Computed values

formula, symmetry, case, theory, remark, result
ZrS₃, "P2₁/m, monoclinic", -, rev-vdW-DF2, -, effective mass of electrons 0.78 m_0
FeAl₂B₂, "P4/mbm, tetragonal", "neutral B-on-Fe antisite, 40-atom cell, from the pure elements", hybrid DFT (HSE06), doubtful: it includes the strain energy of another functional's geometry, E_form 1.9 eV
Hf₂RhAu₃, "P4mm, tetragonal", "Sc replacing Hf (next to 6 Au and 4 Rh), 1 in 8", DFT (r2SCAN), -, DOS within ~0.4 eV of E_F 0.406 states/eV per atom
HfS3, P21/m, "Ce substituting for Hf, 1 in 12", r2SCAN+D3(BJ)-ATM, -, substitution energy E_sub -0.4 eV
Sn₂Ge₂STe₃, "P-1, triclinic", -, hybrid DFT (HSE06), -, volume per atom 28 Å3/atom
Nb₂B₃, "Cmcm, orthorhombic", "(001) surface plane, 7.8 Å film", DFT (PBEsol), -, electron work function 4.2 eV
In3Au6Bi2Sb, Cm, -, DFT (r2SCAN), -, mean nearest-neighbour (NN) distance of antimony for a coordination number of 7 2.958 angstrom; mean nearest-neighbour (NN) distance of bismuth for a coordination number of 7 3.046 angstrom
rock-salt ScS, -, "Ga replacing Sc, 1 in 16", DFT (PBEsol), -, substitution energy E_sub 3.1 eV
cubic ZrPt₃, -, "(111) surface plane, 6.9 Å film", hybrid DFT (HSE06), -, theoretical band gap E_g 0.0 eV
CsKNa₂Te₂, "C2/m, monoclinic", "Pb replacing Na, 1 in 8", hybrid DFT (HSE06), -, theoretical gap between the highest occupied and lowest unoccupied levels 1.288 eV; total magnetic moment per cell 1 Bohr magnetons; highest spin magnetic moment among all atomic sites 0.292 Bohr magnetons
Cs₂PbPdCl₆, "Fm-3m, cubic", -, rMS-RPBEl, -, DOS within ~0.4 eV of E_F 0.363 states/eV per atom
Mg₃TiRh₄, "R-3m, rhombohedral", "(11-20) surface plane, 10.9 Å film", vdW-DF-C09, doubtful: it includes the strain energy of another functional's geometry, specific surface energy 2.1 J m-2
Al₂O₃, "Cmc2₁, orthorhombic", "(100) surface plane, 19.4 Å film", SCAN+rVV10, -, IP 9.0 eV
ordered Hf₀.₅Ti₁.₅Mn, "P4/mmm, tetragonal", -, BEEF-vdW, -, DOS within ~0.4 eV of E_F 1.299 states/eV per atom
Nb4WSi3, I4/mcm, "(101) surface, 11.2 Å film", SCAN+rVV10, -, electron work function 4.1 eV
Cu₂TeBr₆, "R-3, rhombohedral", "ultrathin sheet, 2 layers", DFT-LDA, -, effective mass of electrons 0.37 m_0
AgCu₂SbTe₄, "I-42m, tetragonal", "Bi replacing Te, 1 in 20", r2SCAN+SOC, -, DOS within ~0.4 eV of E_F 0.297 states/eV per atom
ZnTa₂O₆, "P4₂/mnm, tetragonal", "Nb replacing Zn, 1 in 4", DFT (r2SCAN), -, substitution energy E_sub 0.0 eV
TaCu₃Zn₂, "P4/mmm, tetragonal", "neutral Cu-on-Ta antisite, 24-atom cell, from the pure elements", r2SCAN+SOC, doubtful, E_form 0.9 eV
Zr₂Ti₂CrN₅, "I4/mmm, tetragonal", "(110) surface plane, 8.7 Å film", rMS-RPBEl, -, electron work function 2.3 eV
W₂SnTe₄Se₂, "P1, triclinic", -, EV93, -, theoretical band gap E_g 0.0 eV
K2PtH4, P42/mnm, "(100) surface, 8.3 Å film", DFT-LDA, -, electron affinity 2.1 eV
VMo₄GeSi₂, "I4/mcm, tetragonal", "(101) surface plane, 10.8 Å film", HSEsol, -, electron work function 4.4 eV
Au₆AgIn₂, "P4₂/mnm, tetragonal", "(100) surface plane, 8.9 Å film", hybrid DFT (HSE06), -, theoretical band gap E_g 0.0 eV